Calculated properties

[r²SCAN+rVV10] LiMg6Ga2AlTe9 (space group C222): volume per atom = 31.6 Å³ per atom
[DFT-PBEsol] ordered Cu2Mg0.5Zn0.5GeO4 (space group #10): volume per atom = 10.9 Å³ per atom